PET-MAD-S 1.6+D3(BJ) (machine-learned potential) predicts that Mg4Zn2S4TeSe (Cm) has an energy of formation of -1.3 eV per atom.

r2SCAN+rVV10 predicts that a neutral Se-on-S antisite defect (Se_S) (site 2 of 3) in Ta2W2S3Se5 (P3m1) (36-atom simulation cell) has a mean outward shift of the defect site's first shell of neighbours of 0.048 Å and a largest shift of a host atom of 0.050 Å.